Calculated properties

When the C54 TiSi2(001) / 7.7 F atoms per nm² / bcc Mo(110) junction (bottom-to-top sequence, commensurate at 4:11 surface unit cells, largest strain 2%, close-packed rows of consecutive crystals misoriented by 13°, indexed with a < b < c) is calculated with r²SCAN (remark: an idealized interface; a lower structure may exist), the areal Bader charge density of the F is -6.3 e/nm².
We ran r²SCAN on the Mo-Mo contact between bcc (110) faces with interfacial F at 7.1 at/nm² (bottom-to-top order, close-packed directions parallel) (remark: an idealized interface) and found that its areal Bader charge density of the F is -5.5 e/nm².